First-principles data

Compound & Symmetry & Case & Theory & Result \\
\hline
yttrium scandium antimonide YScSb$_2$ & Pmmn & (010) surface plane, 12.0 Å thick layer & r2SCAN & mean distance to the nearest neighbour 2.960 Å; distance between the film's outermost nuclei 9.418 Å; shortest distance between two atoms 2.878 Å \\
CdMg$_2$Se$_2$Te (100) surface & Cmc2$_1$ & 6.5 Å thick layer & HSE06 & mean distance to the nearest neighbour 2.561 Å; distance between the film's outermost nuclei 4.768 Å; shortest distance between two atoms 2.486 Å \\
zirconium sulfide ZrS & - & (100) film, about 9 Å thick, with oxygen in place of the outermost sulfur & PBEsol & mean distance to the nearest neighbour 2.265 Å; height between the outermost atoms 6.637 Å; distance from a replaced site to the nearest atom of the rest of the film 2.010 Å \\
hafnium iridium germanide HfIrGe & P6$_3$mc & (10-10) surface plane, 11.0 Å thick layer & r2SCAN & mean distance to the nearest neighbour 2.565 Å; distance between the film's outermost nuclei 9.776 Å; shortest distance between two atoms 2.408 Å \\